Calculated properties

compound	space group	case	experiment	method	remark	result
O6 Si2 Zr1	C222, no. 21	(001) in-plane biaxial strain of +3%	-	CHGNet 0.3.0 (machine-learned potential)	-	strain energy Es 7.143 meV per atom; average in-plane stress (tensile positive) 2.226 GPa
cubic perovskite MgSnO₃	-	-	-	CHGNet 0.3.0 (machine-learned potential)	without LO-TO splitting	highest optical phonon frequency at Γ 722 cm^-1
Ge1 Mg1 O6 Sn2	R3, no. 146	-	-	mBJ	-	me* 0.87 m₀
I2 Mn1	-	2D sheet	-	GGA-PBE	-	average nearest-neighbor distance 2.914 angstrom; vertical distance between the top and bottom atoms 3.304 angstrom; unit cell dimension a 4.158 angstrom; average distance from the I site to its 3 nearest neighbors 2.914 angstrom
Al2 La1 O6 Y1	R32, no. 155	(101̄0) in-plane biaxial strain of +1.5%	-	GGA-PBE	-	unit cell dimension c 13.20 angstrom; mass density 5.691 g/cm³
zinc-blende Si₀.₅Ge₀.₅	-	-	-	LAK	-	ν_VRH 0.181; theoretical Vickers hardness (Hv, empirical model) 9.882 GPa; speed of sound (longitudinal, polycrystalline) 6.673 km s⁻¹; isotropic aggregate VS 4.164 km s⁻¹; Debye temperature from elastic constants 486.3 K
Nb1 O8 Ta1 Y2	C2, no. 5	-	-	r²SCAN	-	reciprocal of the direction-averaged inverse hole effective mass 1.824 m₀
Ag1 Mo3	P4/mmm, no. 123	-	-	PET-MAD-S 1.6 (machine-learned potential)	doubtful: it relaxed to a cell whose proportions differ from the given one's by over 8%	frequency of the lowest Γ-point optical mode (negative values denote imaginary frequencies) 128.3 cm^-1
C1 Fe4	Pm3̄m, no. 221	constrained to the Fe₄N lattice	-	PW91	-	electronic density of states near the Fermi level (within about 0.2 eV) 1.112 states/eV per atom; spin polarization P close to the Fermi level -50.46 %; maximum site-projected spin moment 2.929 μB
Br2 Cl4 Cs2 Ge1 Sn1	I4/mmm, no. 139	-	-	HSE06@PBE	-	calculated energy gap 1.07 eV
Ge1 Mn3	Pm3̄m, no. 221	-	-	GGA-PBEsol	-	mass density 8.497 g/cm³; average nearest-neighbor distance 2.541 angstrom; unit cell dimension a 3.593 angstrom; d_min(Mn–any atom) 2.541 angstrom
anatase-type ZrO₂	-	-	ZrO2 (phase not stated): electronic permittivity 4.84, refractive index 2.2 (mean index), size of the birefringence 0.07	GGA-PBEsol	-	frequency of the lowest Γ-point optical mode (negative values denote imaginary frequencies) 128.2 cm^-1; mean electronic dielectric constant ε∞ 4.476; long-wavelength refractive index n∞ averaged over polarisation directions 2.116; optical anisotropy Δn (ne − no) -0.048
CoFe	Pm-3m	-	ordered moment 2.9 μB (for Fe)	r²SCAN	-	electronic density of states near the Fermi level (within about 0.2 eV) 0.335 states/eV per atom; average band velocity magnitude at EF 6.157 10⁵ m/s; spin polarization P close to the Fermi level -16.03 %; G_Hill 117.6 GPa; Hill-averaged Young's modulus 294.6 GPa; maximum site-projected spin moment 3.087 μB
Al1 O4 Sb1	P3₁21, no. 152	(0001) in-plane biaxial strain of -1.5%	-	HSE06@PBE	-	calculated energy gap 4.44 eV
Ge3 Si2 Sn1	P3m1, no. 156	-	-	SevenNet-l3i5 (machine-learned potential)	-	frequency of the lowest Γ-point optical mode (negative values denote imaginary frequencies) 53.27 cm^-1
Al3 O6 Sc1	R32, no. 155	R32-type order, 38% pairs of dissimilar atoms	-	rigid-ion Morse (force field)	-	volume 9.2 Å^3/atom